Simulation summary

Compound & Space group & Case & Functional & Minimum W–O interatomic distance in charge state -3 [Å] & W off-site displacement, q = -3 [Å] & Minimum W–O interatomic distance in charge state -4 [Å] & W off-site displacement, q = -4 [Å] \\
\hline
monoclinic HfZrO$_{4}$ (hafnium zirconate) & P2$_{1}$ & point defect W$_{\mathrm{Hf}}$, chemically ordered alloy & r2SCAN & 2.04 & 0.69 & 2.01 & 0.75 \\